Calculated properties

Calculations on AgRhF4 (Cmmm) with r2SCAN meta-GGA yield an electron effective mass m_e* along the b direction of 3.5 m0 and an effective electron mass in the c direction of 4.4 m0.